Calculated properties

bixbyite (Ia-3) In$_{2}$O$_{3}$ with a hydroxylated (111) face carrying bridging OH at an areal density of 3.4 nm⁻², surface In atom (bonded to 5 O, and to N of the adsorbate; 1.5 Å below the adsorbate-free surface's top heavy atom) beside the adsorbed product of the step O-H* + Ta(NMe2)5 → O-Ta(NMe2)4* + HNMe2, areal coverage of 0.56 per square nanometer / HSE06 ΔSCF on r2SCAN+rVV10 geometries (remark: its lab check passed, but had no case like this; the product may have lower forms) / core-level In 3d5/2 binding-energy shift (relative to the substrate's own line) 0.15 eV